DFT results

When Sn2Ni2ScLa (space group P-3m1, No. 164) is calculated with DFT-HSE06, the DOS within ~0.4 eV of EF is 0.367 states/eV per atom, the Hill-averaged shear modulus GH is 50.31 GPa, the Young's modulus E in the Hill approximation is 127.7 GPa, the second-order elastic constant C11 is 181.7 GPa, the second-order elastic constant C12 is 81.77 GPa and the second-order elastic constant C13 is 44.31 GPa.

We ran rMS-RPBEl on a neutral Sb antisite on the Sc site (Sb(Sc)) (11-fold site) in IrSc6Sb2 (space group P31m, No. 157) (27-atom simulation cell) and found that its DOS within ~0.4 eV of EF is 0.872 states/eV per atom.

We ran DFT-PBEsol on Au3In3Sn (space group R-3) and found that its DOS within ~0.4 eV of EF is 0.394 states/eV per atom, its second-order elastic constant C11 is 67.00 GPa, its second-order elastic constant C12 is 75.04 GPa, its second-order elastic constant C13 is 46.92 GPa, its second-order elastic constant C33 is 57.77 GPa and its second-order elastic constant C44 is 8.67 GPa.

We ran r2SCAN+SOC on a Sb substitutional on P (Sb(P)) in ZrHfAsP (space group P6_3mc, No. 186) (1 in every 8 substituted) and found that its DOS within ~0.4 eV of EF is 0.285 states/eV per atom.

When a Hg substitutional on Ag (Hg(Ag)) in Ag3AsO4 (space group P-43n, No. 218) (with 8.33% mercury) is calculated with DFT-PBEsol, the DOS within ~0.4 eV of EF is 0.070 states/eV per atom.

When Ir3Ti5 (space group P4/mmm, No. 123) is calculated with DFT-r2SCAN, the DOS within ~0.4 eV of EF is 0.682 states/eV per atom.

We ran DFT-HSE06 on a neutral Pd vacancy (V(Pd)) (site 2 of 2) in Sn2Cu3Pd3 (space group Pmm2, No. 25) (32-atom simulation cell) and found that its DOS within ~0.4 eV of EF is 0.279 states/eV per atom.

When a neutral Ta vacancy in Ta2NbIr (space group P42/mmc) (32-atom cell) is calculated with DFT-r2SCAN, the DOS within ~0.4 eV of EF is 0.616 states/eV per atom.

We ran HSEsol on Mn12Ti (space group C2/m, No. 12) and found that its DOS within ~0.4 eV of EF is 0.778 states/eV per atom.

When a neutral Sn vacancy (V(Sn)) in SnPt4 (space group C2/c, No. 15) (30-atom simulation cell) is calculated with DFT (LDA), the DOS within ~0.4 eV of EF is 0.687 states/eV per atom.

We ran r2SCAN-L on Zn substituting for Pt in Pt2Si (space group I4/mmm) (3.12% Zn) and found that its DOS within ~0.4 eV of EF is 0.308 states/eV per atom.

When an Ag substitutional on Ru (Ag(Ru)) in NiCoRuV (space group Pmmm, No. 47) (with 12.5% silver) is calculated with DFT-r2SCAN (remark: doubtful), the DOS within ~0.4 eV of EF is 0.642 states/eV per atom, the spin polarization P close to the Fermi level is -41.81 %, the net μ_spin per cell is 9.898 μB and the largest local magnetic moment (spin contribution) is 1.668 μB.

When Ru substituting for Si in Ir3Si (space group I4/mcm) (1 in 8) is calculated with DFT-PBEsol, the DOS within ~0.4 eV of EF is 0.626 states/eV per atom, the spin polarization P close to the Fermi level is -0.95 %, the net μ_spin per cell is 0.498 μB and the largest local magnetic moment (spin contribution) is 0.283 μB.

We ran v2-sregTM on a neutral Si vacancy (V(Si)) (site 6 of 7) in ordered Sn0.5Si3.5C (space group Cm, No. 8) (30-atom simulation cell) and found that its DOS within ~0.4 eV of EF is 0.077 states/eV per atom.

When a neutral Cu vacancy in Ru3CuAl4 (space group Pmmm) (32-atom cell) is calculated with DFT-r2SCAN, the DOS within ~0.4 eV of EF is 0.324 states/eV per atom.

When a neutral Pb vacancy (V(Pb)) in Pb3La5S (space group P6_3/mcm, No. 193) (36-atom simulation cell) is calculated with DFT-r2SCAN, the DOS within ~0.4 eV of EF is 0.776 states/eV per atom.